formula	symmetry	system	functional	reflectance (589 nm) [%]	refractive index at a wavelength of 589 nm	extinction coefficient at 589 nm	refractive index at a wavelength of 193 nm	extinction coefficient at 193 nm
trirutile-type MgBi2O6	-	-1% biaxial strain in the (001) plane	rMS-RPBEl	21.09	2.585	0.502	1.881	0.650
Au3In	No. 139	-	DFT-PBEsol	73.93	1.528	4.130	1.343	1.790
Mn2IrCo2PdGa2	No. 115	at 4 GPa	DFT-r2SCAN	49.45	3.833	2.640	1.694	1.985
TiSnPtSe6	No. 156	+2% uniaxial strain along [1-100], other dimensions held	r2SCAN+rVV10	44.14	3.731	2.082	2.246	2.065